[revPBE] molybdenum diphosphide (MoP2) [C2/m, #12]: density of states within about 0.4 eV of the Fermi level = 0.274 states/eV per atom
[PBEsol] In2 N1 S1 [R-3m, #166], V_N^{0}, periodic cell with 28 atoms: density of states within about 0.4 eV of the Fermi level = 0.227 states/eV per atom
[PBE] Pd1 Se1 Te1 [P3m1, #156], Cl_Se, on 1 of 9 sublattice sites: density of states within about 0.4 eV of the Fermi level = 0.446 states/eV per atom
[PBEsol] B4 C2 Hg1 Si2 Zn1 [Pm, #6]: density of states within about 0.4 eV of the Fermi level = 0.124 states/eV per atom
[revTPSS] C4 Ta1 Zr3 [Pm-3m, #221]: density of states within about 0.4 eV of the Fermi level = 0.215 states/eV per atom
[r2SCAN] Hf1 Se3 Sn2 Te3, atomically thin sheet: density of states within about 0.4 eV of the Fermi level = 0.235 states/eV per atom
[PBE] Cr1 N1 P1 W1 [P3m1, #156] (remark: doubtful): density of states within about 0.4 eV of the Fermi level = 0.679 states/eV per atom, energy of mixing from WCrN2 and WCrP2 in the P3m1 structure = 140.7 meV/atom
[vdW-DF-cx] Cs1 F3 Ti1 [Pm-3m, #221], V_Ti^{0}, periodic cell with 40 atoms (remark: doubtful): density of states within about 0.4 eV of the Fermi level = 0.512 states/eV per atom, spin polarisation near the Fermi level = 99.95 %